Calculated properties

[DFT-r2SCAN] NiPd3Ge2 [Ibam]: theoretical bandgap energy = 0.00 eV
[r2SCAN+rVV10] Tl3Ce2PuS6 [C2/m]: theoretical bandgap energy = 0.33 eV
[DFT-HSE06] C9H24CoNP2S [P-1]: theoretical bandgap energy = 4.11 eV
[DFT-HSE06] ScCmCl6 [C2]: theoretical bandgap energy = 4.98 eV
[r2SCAN+rVV10] Rb3Sc2USe6 [C2/m]: theoretical bandgap energy = 0.06 eV
[DFT-HSE06] SrMg3(P2O7)2 [P21/c]: theoretical bandgap energy = 7.31 eV
[r2SCAN+U] YFeO3 [P63cm]: theoretical bandgap energy = 2.01 eV [experimental value: YFeO3 (Pnma): band gap 2.58 eV (indirect, n-type)]
[r2SCAN+U] KLuNiO3 [Cmcm]: theoretical bandgap energy = 2.24 eV
[DFT-r2SCAN] La2Ag6Ga3 [P-62m]: theoretical bandgap energy = 0.00 eV
[DFT-HSE06] C13H7ClN2O2 [P-1]: theoretical bandgap energy = 3.46 eV
[DFT-HSE06] CuZr2Se4 [Fd-3m]: theoretical bandgap energy = 0.00 eV
[DFT-HSE06] cubic double perovskite Sr2CdWO6: theoretical bandgap energy = 4.49 eV
[DFT-r2SCAN] Mg3Au2Bi [P4/mmm]: theoretical bandgap energy = 0.00 eV
[DFT-HSE06] Co4B6O13 [I-43m]: theoretical bandgap energy = 4.77 eV
[DFT-r2SCAN] NiRhCuSn [F-43m]: theoretical bandgap energy = 0.00 eV
[DFT-r2SCAN] CaNiAl4 [Pmma]: theoretical bandgap energy = 0.00 eV
[DFT-r2SCAN] Pd2InGa [P21]: theoretical bandgap energy = 0.00 eV
[DFT-HSE06] K2YbMoO4(PO4) [Ibca]: theoretical bandgap energy = 4.78 eV
[r2SCAN+U] Ba4SrFe5O15 [P4/mmm]: theoretical bandgap energy = 0.00 eV
[DFT-HSE06] yttrium trichloride [C2/m]: theoretical bandgap energy = 5.91 eV
[DFT-HSE06] Cr2RhTe6 [P-31m]: theoretical bandgap energy = 0.00 eV
[DFT-HSE06] C12H17NO3 [P-1]: theoretical bandgap energy = 6.11 eV
[DFT-HSE06] AuTi4N3 [P6_3/mmc]: theoretical bandgap energy = 0.00 eV
[GW (G0W0 from r2SCAN)] SrCa4Te5 [I4/mmm]: theoretical bandgap energy = 3.16 eV